* RbYHgTe3 (space group Cmcm): r²SCAN+rVV10 mean Bader charge on rubidium atoms 0.80 e, mean Bader charge on yttrium atoms 1.88 e, mean Bader charge on mercury atoms 0.00 e, mean Bader charge on tellurium atoms -0.90 e